With DD-r2SCAN, we obtain for a defect pair of oxygen-site nitrogen and hydrogen in an interstitial position in theta-alumina (lowest-energy configuration for each charge state) (remark: not checked against measurements) a V_rel (q = 0) of 3.7 Å³, a strain derivative of the formation energy in charge state 0 under tensile biaxial strain in the (001) plane of -86 meV/% and a slope of defect formation energy vs. axial tensile strain, uniaxial stress in the [100] direction, q = 0 of -41 meV/%.